monoclinic HfO2, Ta on the Hf site, lowest formation energy configuration for each q by DFT-HSE06 (remark: not checked against measurements) -> relaxation volume in charge state 0 -1.6 Å3